Calculated properties

Task: estimate the HSE06-D3(BJ)//r2SCAN+rVV10 result for the reaction Ta-O-H* + GaMe3 → Ta-O-GaMe2* + CH4 (next cycle's ligand exchange; following O-H* + TaCl5 → O-TaCl4* + HCl and then O-TaCl4* + H2O → O-TaCl3(OH)* + HCl and then O-TaCl3(OH)* + H2O → O-TaCl2(OH)2* + HCl and then O-TaCl2(OH)2* + H2O → O-TaCl(OH)3* + HCl and then O-TaCl(OH)3* + H2O → O-Ta(OH)4* + HCl; the grafted Ta is bonded to one O and one OH of the surface) on low-cristobalite SiO2(101) carrying 4.9 single (Q³) SiOH groups per 100 Å² (periodic cell with a 1.63 nm² cross section) (remark: not checked against measurements).
Answer: E(pre-reaction complex) − E(surface) − E(gas-phase reactant) -0.98 eV and ΔE_rxn (separated reactants → separated products, best site found) -1.87 eV